Q: What does PET-OMAD-S+D3(BJ) (machine-learned potential) give for HfSnCl8 (P-1, No. 2) (2 + 2 superlattice)?
A: The E_form is -1.48 eV/atom.

Q: What does revPBE give for MoW3 (R-3m) (remark: doubtful: it includes the strain energy of another functional's geometry)?
A: The E_form is 0.01 eV/atom.

Task: estimate the PW91 result for MgCdZn2O4 (P4/mmm, No. 123) (2 + 2 superlattice).
Answer: E_form -1.63 eV/atom

Task: estimate the MACE-MPA-0 (machine-learned potential) result for In4N2SbAs (Pmm2, No. 25) (2 + 2 superlattice).
Answer: E_form 0.13 eV/atom

Task: estimate the PET-OMat-S (machine-learned potential) result for Sn2Pb2Se2TeS (P4/mmm) (3 + 3 superlattice).
Answer: E_form -0.42 eV/atom

Q: What does PET-MAD-S 1.6 (machine-learned potential) give for In4Al2PNSb4 (P-4m2, No. 115) (1 + 1 superlattice)?
A: The E_form is -0.10 eV/atom.

Q: What does r²SCAN give for Ba2TaSnO6 (Fm-3m, No. 225) (1 + 1 superlattice) (remark: doubtful: it includes the strain energy of another functional's geometry)?
A: The E_form is -2.79 eV/atom.

Q: What does PBEsol give for Heusler VFe2Al?
A: The E_form is -0.46 eV/atom.

Q: What does PBE give for TaNbC (P3m1, No. 156)?
A: The E_form is -0.61 eV/atom.

Task: estimate the PET-OMat-S (machine-learned potential) result for Ta2TiWC2N2 (P3m1) (2 + 2 superlattice).
Answer: E_form -0.59 eV/atom

Task: estimate the WC result for AlInGa2N2As2 (Pm, No. 6) (1 + 1 superlattice).
Answer: E_form -0.35 eV/atom

Task: estimate the LDA result for Ba2TiSnO6 (P4/mmm, No. 123).
Answer: E_form -3.07 eV/atom

Task: estimate the PBEsol result for PdAuCu2Sn4 (P2/m, No. 10) (1 + 1 superlattice).
Answer: E_form -0.22 eV/atom

Q: What does PBE+D3(BJ) give for NbWS2Te2 (P3m1, No. 156)?
A: The E_form is -0.61 eV/atom.

Q: What does PBE give for NaAgSe (P4/nmm, No. 129)?
A: The E_form is -0.62 eV/atom.

Task: estimate the PET-OMAD-S (machine-learned potential) result for Hg2MgZnSe2Te2 (Pmm2) (2 + 2 superlattice).
Answer: E_form -0.44 eV/atom

Task: estimate the RPBE result for double perovskite Ba2MnWO6 (remark: doubtful: it includes the strain energy of another functional's geometry).
Answer: E_form -2.29 eV/atom

Q: What does PBE give for La2SbF2Br (P4mm, No. 99)?
A: The E_form is -2.60 eV/atom.

Task: estimate the PBEsol result for SrCaN (P2/c) (2 + 2 superlattice).
Answer: E_form -0.74 eV/atom

Task: estimate the SevenNet-0 (machine-learned potential) result for FeCoPt3PdNi2 (Pmm2) (1 + 1 superlattice).
Answer: E_form 0.00 eV/atom

Task: estimate the PBE result for LaCo2Ge2 (I4/mmm, No. 139).
Answer: E_form -0.59 eV/atom

Task: estimate the PET-OMat-S (machine-learned potential) result for CrFeCN (P3m1, No. 156) (4 + 4 superlattice).
Answer: E_form 0.04 eV/atom

Q: What does PET-OMat-S+D3(BJ) (machine-learned potential) give for CaSrSi (Pnma)?
A: The E_form is -0.40 eV/atom.

Q: What does PET-OMAD-S (machine-learned potential) give for ScVGaAs (Pmn21)?
A: The E_form is -0.53 eV/atom.

Task: estimate the r²SCAN result for AgCuNiIn (P4/mmm, No. 123) (1 + 1 superlattice).
Answer: E_form 0.05 eV/atom

Q: What does rev-vdW-DF2 give for Sn2Ge2SSeTe2 (Pm, No. 6) (2 + 2 superlattice)?
A: The E_form is -0.26 eV/atom.

Q: What does PBE give for TaSiC2 (P63mc, No. 186) (remark: doubtful: it includes the strain energy of another functional's geometry)?
A: The E_form is 0.07 eV/atom.

Task: estimate the RPBE result for FeWSi2 (Amm2, No. 38) (remark: doubtful: it includes the strain energy of another functional's geometry).
Answer: E_form 0.00 eV/atom

Q: What does PET-OMat-S (machine-learned potential) give for a two-dimensional crystal of VTe2 (remark: doubtful: it includes the strain energy of another functional's geometry)?
A: The E_form is -0.31 eV/atom.

Q: What does PBEsol give for vacancy-ordered double perovskite Cs2SnBr6?
A: The E_form is -1.41 eV/atom.

Q: What does PBEsol give for Cd3HgSe2Te2 (P3m1, No. 156)?
A: The E_form is -0.38 eV/atom.

Q: What does PET-OMAD-S+D3(BJ) (machine-learned potential) give for a sheet of BiSbSTe2?
A: The E_form is -0.15 eV/atom.